Simulation summary

When TiNbFeCo (F$\bar{4}$3m) is calculated with r2SCAN meta-GGA, the N(E$_{F}$) is 0.69 per eV per atom. We ran r2SCAN meta-GGA on Ca$_{3}$PtZn$_{8}$ (R$\bar{3}$m) and found that its N(E$_{F}$) is 0.41 per eV per atom.